Formula, Space group, Case, Theory, Remark, Result, experimental value
Mg2SnBr6, -, "atomically thin sheet, +1.5% biaxial strain in its plane", LDA, -, ionization energy 6.8 eV, -
Sn3GeSe4, Pm, -, rev-vdW-DF2, -, average volume per atom 26 Å³/atom, -
NbTiO4, Pc, -, PBE, -, largest local spin magnetic moment μ_spin 0.417 μB, -
Ti5CN4, R-3m, +1% biaxial strain in the (0001) plane, PBEsol, -, cell length a 3.017 Å; cell length c 36.31 Å; ρ 5.351 g/cc; avg. NN distance r_NN 2.115 Å; minimum distance from N to its nearest neighbors 2.111 Å; longest center-to-vertex distance in the N coordination polyhedron 2.143 Å, -
Sr2YTaF12, C222, -, PBE0@PBE, -, computed lowest direct band-gap energy E_dir 7.941 eV, -
AuCuSb, P4/nmm, on the lattice of AuCuAs, PBEsol, -, avg. NN distance r_NN 2.483 Å; mean first-shell distance ⟨R⟩ for the Sb site 2.427 Å, -
IrCu2Al3, P4/mmm, -, PBEsol, -, ρ 8.464 g/cc; avg. NN distance r_NN 2.566 Å; cell length a 3.006 Å; cell length c 8.690 Å; mean Ir-site bond distance (CN = 8) 2.589 Å, -
Hf3W3Zn4, Amm2, -, PET-OMAD-S (machine-learned potential), -, average volume per atom 16 Å³/atom, -
Ge2SiN4, I-42d, +1.5% uniaxial strain along [100], PBE, -, cell length c 6.626 Å; ρ 4.945 g/cc; avg. NN distance r_NN 1.785 Å; minimum distance from Ge to its nearest neighbors 1.866 Å; longest center-to-vertex distance in the Ge coordination polyhedron 1.870 Å; mean transverse normal strain -0.525 %, -
B20 cobalt monosilicide, P2_13, -, r2SCAN, -, formation energy from the elements -0.5 eV/atom, "formation enthalpy -24 kcal/mol, or -0.52 eV/atom (FeSi type)"
SnGePb4, P3m1, at 0.5 GPa, PBE+D3(BJ), -, DOS within ~0.2 eV of E_F 0.218 states/eV per atom, -
WMoTe4, -, sheet, r2SCAN, without LO-TO splitting, top zone-centre optical mode 284 1/cm, -
AuInSn3, Cc, -, PBE, -, average volume per atom 26 Å³/atom, -
thorium oxide, Fm-3m, "+2% biaxial strain in the (001) plane, other dimensions held", LDA, doubtful, harmonic mean of the directional hole effective masses 1.271 m0, -
Fe3Co3S8, R-3m, -, SevenNet-0 (machine-learned potential), -, formation energy from the elements -0.4 eV/atom, -
GeZn2O4, I-42m, -, AM05, -, formation energy from the elements -1.5 eV/atom, -
LiMg, P4/mmm, on the lattice of LiBi, LDA, -, DOS within ~0.2 eV of E_F 0.429 states/eV per atom; Fermi velocity averaged over the Fermi surface 9.329 10⁵ m/s, -
rocksalt scandium monosulphide, -, -, PBE, -, cell length a 5.222 Å; ρ 3.593 g/cc; avg. NN distance r_NN 2.611 Å; minimum distance from Sc to its nearest neighbors 2.611 Å; longest center-to-vertex distance in the Sc coordination polyhedron 2.611 Å, "a = 5.165 Å (NaCl type), density 3.66 g/cm³ (NaCl type, 298 K)"
PbZn2N2, P2/m, -, PBEsol, -, average volume per atom 14 Å³/atom, -
CsPbCl2Br perovskite, P4/mmm, -3% uniaxial strain along [100], revPBE, -, electron effective mass m* 0.21 m0, -
AgCu2Sn, P-6m2, -1.6% biaxial strain in the (0001) plane, PBEsol, -, average volume per atom 17 Å³/atom, -
Co3NiTi2, Amm2, -, EAM (force field), -, average volume per atom 13 Å³/atom, -
Ba2PCl, R-3m, +0.8% uniaxial strain along [11-20], HSE06@PBE, -, computed band gap 1.8 eV, -
Cd3Ga2Ge3C2, P-6m2, at 3 GPa, LDA, -, DOS within ~0.2 eV of E_F 0.428 states/eV per atom, -